Calculated properties

Q: What does PET-OMat-S (machine-learned potential) give for VNbO4 (I-4m2, tetragonal)?
A: The relative total energy (Pc phase taken as zero) is 11.89 meV/atom.

Task: estimate the PBEsol result for ordered Mg0.5Zn0.5O (P3m1, trigonal).
Answer: relative total energy (Pc phase taken as zero) 1.32 meV/atom